{"compound": "(10-7) Tb3Ga8 surface", "space_group": "C2/m, monoclinic", "method": "DFT-r2SCAN", "surface energy [J/m2]": 0.93}
{"compound": "Cd2Sn2AsP3", "space_group": "C2, monoclinic", "method": "a fit to the RPA's screening (on r2SCAN's bands)", "inverse range of the screening [Å⁻¹]": 1.18}
{"compound": "HfZr2N3", "space_group": "P-3m1, trigonal", "system": "spin-orbit: if heavy", "method": "the bands' velocities (r2SCAN, with PBEsol's spin-orbit correction)", "plasma energy in r2SCAN, with any correction for spin-orbit coupling [eV]": 8.06}
{"compound": "Ca2NiWO6", "space_group": "P21/c", "method": "r2SCAN+U", "shear modulus [GPa]": 79, "Young's modulus [GPa]": 204}
{"compound": "Bi2Ga2Te5", "space_group": "P-3m1", "method": "r2SCAN+rVV10", "energy of formation [eV/atom]": -0.20}
{"compound": "LiCo(PO4)(OH)", "space_group": "P-1, triclinic", "method": "r2SCAN+U", "net moment [μB/atom]": 0.00}
{"compound": "LaCuW2O8", "space_group": "P-1", "method": "DFT-HSE06", "calculated band gap [eV]": 2.93}
{"compound": "BaV10O17", "space_group": "C2/c, monoclinic", "method": "r2SCAN+U", "bulk modulus [GPa]": 176}
{"compound": "NbMoTe4", "space_group": "P-6m2", "method": "rev-vdW-DF2", "volume [Å³/atom]": 25.8}
{"compound": "(001) BiAlTeCl4 surface", "space_group": "I-4, tetragonal", "method": "r2SCAN+rVV10", "ionization energy [eV]": 6.75}
{"compound": "Ag7Al3", "space_group": "C2/m, monoclinic", "method": "DFT-r2SCAN", "net moment [μB/atom]": 0.00}
{"compound": "MgMn3Cr8O16", "space_group": "P-4m2, tetragonal", "method": "r2SCAN+U", "energy of formation [eV/atom]": -2.41}